## hydroxylated (1-102) surface of α-Al$_2$O$_3$ at OH coverages of 4.1 nm⁻² (terminal) and 4.1 nm⁻² (bridging), band of the Al-O stretch of OH bonded to Al (one mode per cell) at the reacting site before the step O-H* + SiMe3(NMe2) → O-SiMe3* + HNMe2, 1.2 nm² cell
r2SCAN+rVV10 results
remark: such values missed their lab check in r2SCAN+rVV10
harmonic wavenumber: 675 cm-1
harmonic wavenumber with D in place of H: 672 cm-1

## HfO2 (Pca21), N on O's site next to Ta on Hf's site, charge +1, spin 1/2, on the O site with 3 Hf at a mean 2.10 Å, about C1 symmetry, nucleus: Ta with 1 N at 2.00 Å and 6 O at 2.02 to 2.15 Å, part of the defect, 2.0 Å from the atom with the most spin
PBEsol on HSE06 geometries results
remark: the electron may be partly the host's own
net spin on the atom (in its Voronoi cell): -0.007 electrons

## aqueous cleavage of the Si-O bond of SiH2(SiH3)-OH (a cluster model of silicon) by OH⁻, 3 further explicit waters, etchant at 1 mol/L, associative path
ωB97M-V/C-PCM//B3LYP-D4 results
remark: this method missed its lab check; the change with temperature is unreliable
log10 of the Eyring rate per bond in s⁻¹ (80 °C, 1 mol/L of etchant): 5.5

## single W atom adsorbed on a pseudomorphic Pt bilayer on Ru(0001)
RPBE results
remark: the same calculation in r2SCAN+rVV10 missed its lab check on metal adatoms; the adatom is metastable, as it's lower once it enters or rearranges the surface; the added element's arrangement is assumed
adsorption energy from the free atom (negative if bound): -5.239 eV